{"formula": "aqueous conversion of [Ge(C2H4O2)(OH)(H2O)]⁺ (distorted trigonal pyramidal, singlet, ligand bound by 1 carboxyl O, protonated at carboxyl O) to [Ge(C2H3O2)(H2O)2]⁺ (trigonal pyramidal, singlet, ligand bound by 1 carboxyl O)", "case": "balanced by liquid water; ligand, in any protonation state: acetate", "xc": "LC-ωPBE-D3(BJ)/SMD//B3LYP-D4 with no outer waters", "remark": "not checked against measurements", "standard Gibbs energy change at 25 °C [kJ/mol]": 11.1}
{"formula": "aqueous conversion of [Cd(C6H5O7)(OH)(H2O)]²⁻ (roughly trigonal bipyramidal, singlet, ligand bound by 1 alcohol OH and 2 carboxyl O, protonated at coordinated alcohol O) to [Cd(C6H5O7)(OH)]²⁻ (tetrahedral, singlet, ligand bound by 1 alcohol OH and 2 carboxyl O, protonated at coordinated alcohol O)", "case": "balanced by liquid water; ligand, in any protonation state: citrate", "xc": "PBE0-D3(BJ)/SMD//B3LYP-D4 with no outer waters", "remark": "not checked against measurements", "standard Gibbs energy change at 25 °C [kJ/mol]": -5.4}
{"formula": "the aqueous conversion of [Pd(SO4)2(H2O)2]²⁻ (square planar, singlet, ligand bound by 2 sulfuryl O) to [Pd(SO4)2]²⁻ (square planar, singlet, ligand bound by 4 sulfuryl O)", "case": "balanced by liquid water; ligand, in any protonation state: sulfate", "xc": "ωB97M-V/SMD//B3LYP-D4 with no outer waters", "remark": "not checked against measurements", "standard Gibbs energy change at 25 °C [kJ/mol]": -5.4}
{"formula": "the aqueous conversion of [Ba(C10H12N2O8)(H2O)2]²⁻ (roughly dodecahedral, singlet, ligand bound by 2 amine N and 4 carboxyl O) to [Ba(C10H12N2O8)(H2O)3]²⁻ (capped square antiprismatic, singlet, ligand bound by 2 amine N and 4 carboxyl O)", "case": "balanced by liquid water; ligand, in any protonation state: ethylenediaminetetraacetate", "xc": "r2SCAN-D4/SMD//B3LYP-D4 with no outer waters", "remark": "not checked against measurements", "standard Gibbs energy change at 25 °C [kJ/mol]": 0.3}
{"formula": "aqueous conversion of [Ti(C6H4O2)(OH)(H2O)4]⁺ (pentagonal bipyramidal, singlet, ligand bound by 2 phenolic O) to [Ti(C6H5O2)(OH)2(H2O)3]⁺ (octahedral, singlet, ligand bound by 1 phenolic O, protonated at phenolic O)", "case": "balanced by liquid water; ligand, in any protonation state: catecholate", "xc": "LC-ωPBE-D3(BJ)/SMD//B3LYP-D4 with no outer waters", "remark": "not checked against measurements", "standard Gibbs energy change at 25 °C [kJ/mol]": -14.7}
{"formula": "aqueous conversion of [Ge(C6H4O2)2(OH)(H2O)]⁻ (octahedral, singlet, ligand bound by 4 phenolic O) to [Ge(C6H4O2)2(OH)]⁻ (trigonal bipyramidal, singlet, ligand bound by 4 phenolic O)", "case": "balanced by liquid water; ligand, in any protonation state: catecholate", "xc": "LC-ωPBE-D3(BJ)/SMD//B3LYP-D4 with no outer waters", "remark": "not checked against measurements", "standard Gibbs energy change at 25 °C [kJ/mol]": -27.2}
{"formula": "aqueous conversion of [Mg(C2O4)(OH)(H2O)3]⁻ (octahedral, singlet, ligand bound by 2 carboxyl O) to [Mg(C2O4)(OH)(H2O)]⁻ (tetrahedral, singlet, ligand bound by 2 carboxyl O)", "case": "balanced by liquid water; ligand, in any protonation state: oxalate", "xc": "ωB97M-V/SMD//B3LYP-D4 with no outer waters", "remark": "not checked against measurements", "standard Gibbs energy change at 25 °C [kJ/mol]": 10.9}
{"formula": "aqueous conversion of [CeF2(OH)(H2O)4]⁺ (capped trigonal prismatic, singlet) to [CeF2(OH)(H2O)5]⁺ (dodecahedral, singlet)", "case": "water gained or lost referenced to the liquid", "xc": "ωB97M-V/SMD//B3LYP-D4 with 12 explicit outer waters and a learned potential's vibrations", "remark": "not checked against measurements; unsure by about 10 kJ/mol", "standard Gibbs energy change at 25 °C [kJ/mol]": 15.0}